Calculated properties

According to BEEF-vdW, rhombohedral intermetallic SrNiZnGa (space group R3m, rhombohedral) has a cell volume per atom of 22.0 Å³ per atom.